1. Al5Ni3CoRu in Amm2, +1.5% strain applied along the [010] axis: PET-OMat-S (machine-learned potential) energy relative to the unstrained structure 1.750 meV atom⁻¹, uniaxial stress (tension positive) 3.042 GPa